Simulation summary

According to revPBE+D3, a (10-10)-oriented wurtzite ZnS surface (P63mc) (6.5 Å thick film) has a γ_surf of 0.73 J/m^2.
At the DFT-r2SCAN level, the (100) surface of InGa2Sb3 (I-4m2) (8.9 Å film) shows a γ_surf of 0.49 J/m^2.
At the DFT-PBE level, a (10-10)-oriented ε-TiO surface (16.0 Å thick film) shows a γ_surf of 1.89 J/m^2.
At the r2SCAN+rVV10 level, the (10-10) surface of hcp Ir (P63/mmc) (7.1 Å film) (remark: doubtful: it includes the strain energy of another functional's geometry) shows a γ_surf of 2.79 J/m^2.
According to optB86b-vdW, a (110)-oriented alpha-LiBi surface (9.4 Å thick film) (remark: doubtful: it includes the strain energy of another functional's geometry) has a γ_surf of 0.55 J/m^2.
According to DFT-PBE, a (11-20)-oriented YAlN2 surface (P3m1) (5.2 Å thick film) (remark: doubtful: it includes the strain energy of another functional's geometry) has a γ_surf of 0.95 J/m^2.
According to rVV10, a (10-10)-oriented wurtzite CdSe surface (P63mc) (7.4 Å thick film) (remark: doubtful: it includes the strain energy of another functional's geometry) has a γ_surf of 0.39 J/m^2.
According to WC, the (11-20) surface of Li2TaNbO6 (R-3) (10.4 Å film) (remark: doubtful: it includes the strain energy of another functional's geometry) has a γ_surf of 1.19 J/m^2.
According to PET-OMAD-S (machine-learned potential), the (11-20) surface of Ta2CN (P3m1) (9.7 Å film) has a γ_surf of 1.80 J/m^2.
At the r2SCAN+rVV10 level, a (100)-oriented ThRu2Ge2 surface (I4/mmm) (8.5 Å thick film) shows a γ_surf of 2.21 J/m^2.
According to DFT-r2SCAN, a (110)-oriented α-Al surface (8.5 Å thick film) (remark: doubtful: it includes the strain energy of another functional's geometry) has a γ_surf of 1.14 J/m^2. Experimentally, Al (Fm-3m) has a mean surface energy of 1.08 J/m² (solid at melting point).
At the DFT-r2SCAN level, the (001) surface of rock-salt LaAs (Fm-3m) (15.5 Å film) shows a γ_surf of 0.63 J/m^2.
According to PW91, a (100)-oriented SnSb surface (P4/mmm) (12.4 Å thick film) (remark: doubtful: it includes the strain energy of another functional's geometry) has a γ_surf of 0.37 J/m^2.
According to EAM (force field), a (0001)-oriented hcp Co surface (P63/mmc) (11.9 Å thick film) has a γ_surf of 1.97 J/m^2. Experiment gives Co (β (HCP), P63/mmc) a mean surface energy of 2.1 J/m².
According to PET-MAD-S 1.6 (machine-learned potential), a (11-20)-oriented ZrMoN2 surface (P-6m2) (7.5 Å thick film) has a γ_surf of 1.80 J/m^2.
According to DFT-PBEsol, a (11-20)-oriented CuZnSTe surface (R3m) (5.7 Å thick film) has a γ_surf of 0.53 J/m^2.
According to DFT-PBEsol, a (11-20)-oriented ordered Ga0.5Al0.5N surface (R3m) (6.3 Å thick film) has a γ_surf of 2.16 J/m^2.
According to DFT-PBEsol, a (11-20)-oriented InBPSb surface (P3m1) (3.9 Å thick film) has a γ_surf of 0.51 J/m^2.
According to rSCAN, a (110)-oriented ZrNbCN surface (P4/mmm) (4.6 Å thick film) (remark: doubtful: it includes the strain energy of another functional's geometry) has a γ_surf of 1.42 J/m^2.
According to DFT-PBEsol, a (110)-oriented W6C5 surface (C2/m) (13.1 Å thick film) has a γ_surf of 2.40 J/m^2.
According to DFT (LDA), a (10-10)-oriented AuS surface (P63mc) (9.9 Å thick film) (remark: doubtful: it includes the strain energy of another functional's geometry) has a γ_surf of 0.33 J/m^2.
At the EAM (force field) level, the (110) surface of L10 PdAu (P4/mmm) (12.0 Å film) shows a γ_surf of 1.32 J/m^2.
According to DFT-PBE, a (100)-oriented Ge2Si5C surface (I-4) (10.5 Å thick film) has a γ_surf of 1.33 J/m^2.
According to MACE-MPA-0 (machine-learned potential), the (10-10) surface of PbSnS2 (R-3m) (6.0 Å film) has a γ_surf of 0.27 J/m^2.